Calculated properties

Compound; Case; Functional; Remark; Result
nitrogen at the coincidence-site-lattice interface between iridium (111) and nitrogen-terminated TiN(111); 1.02 nm² of interface per solute atom, surface cell ratio 16:13, relative rotation 13.9°, residual TiN strain 0.8% / 0.8%; RPBE; "not checked against measurements; an idealized interface, with no sites tried inside the TiN"; segregation energy from an interstitial site in bulk Ir (negative if bound) (most stable site) -1.49 eV
B at the coincidence interface of Ir(111) with Ti(0001); one solute atom per 1.02 nm², matched at 16:13 surface cells, rotated by 13.9°, Ti strained by 2.7% and 2.7%; r2SCAN meta-GGA; "not checked against measurements; an idealized interface, with no sites tried inside the Ti; the interface's composition is only metastable"; segregation energy from an interstitial site in bulk Ir (negative if bound) (most stable site) -1.40 eV
B impurity at the Sigma 11 (113) symmetric tilt boundary about [1-10] in fcc Ir; 1 solute atom per 0.86 nm²; r2SCAN meta-GGA; this method missed its lab check; segregation energy from an interstitial site in bulk Ir (negative if bound) (most stable site) -1.12 eV
H at the coincidence interface of Ir(111) with β-Si3N4(0001); one solute atom per 1.60 nm², matched at 25:3 surface cells, rotated by 30°, Si3N4 strained by 3.2% and 3.2%; r2SCAN meta-GGA; "not checked against measurements; an idealized interface, with no sites tried inside the Si3N4"; segregation energy from an interstitial site in bulk Ir (negative if bound) (most stable site) -1.48 eV
Ir(111)/double-layer graphene coincidence interface containing B; substituting on the most open Ir site, one solute atom per 0.83 nm², matched at 13:16 surface cells, rotated by 13.9°, graphene strained by -0.5% and -0.5%; r2SCAN+rVV10; "not checked against measurements; an idealized interface, with no sites tried inside the graphene; the solute relaxes over 1 Å off that site"; segregation energy from an interstitial site in bulk Ir (negative if bound) 0.08 eV
H at the Ir(111)/α-quartz SiO2(0001) coincidence interface with O-terminated SiO2; 0.83 nm² of interface per solute atom, surface cell ratio 13:4, relative rotation 13.9°, residual SiO2 strain -0.4% / -0.4%; RPBE; "not checked against measurements; an idealized interface, with no sites tried inside the SiO2; the partner has distorted"; segregation energy from an interstitial site in bulk Ir (negative if bound) (most stable site) -2.08 eV
carbon at the coincidence-lattice interface of iridium (111) with the tantalum-terminated (0001) face of WC-type TaN; 1.02 nm² of interface per solute atom, surface cell ratio 16:13, relative rotation 13.9°, residual TaN strain 2.7% / 2.7%; r2SCAN meta-GGA; "not checked against measurements; an idealized interface, with no sites tried inside the TaN"; segregation energy from an interstitial site in bulk Ir (negative if bound) (most stable site) -2.22 eV
B at the coherent Ir(111)/Ru(0001) interface; Ir-site substitution 1.9 Å from the interfacial plane, one impurity atom per 0.77 nm², supercell of 1:1 surface unit cells, 0° in-plane rotation, 0.5% and 0.5% strain applied to Ru; r2SCAN meta-GGA; "not checked against measurements; an idealized interface, with no sites tried inside the Ru; the solute relaxes over 1 Å off that site"; segregation energy from an interstitial site in bulk Ir (negative if bound) 0.97 eV